At the optB86b-vdW level, the point defect Li$_\text{Mg}$ (next to 1 Ca and 11 Mg) in CaMg$_8$ in No. 139 (sublattice concentration 1/24) (remark: doubtful: it includes the strain energy of another functional's geometry) shows a substitutional energy of -0.02 eV.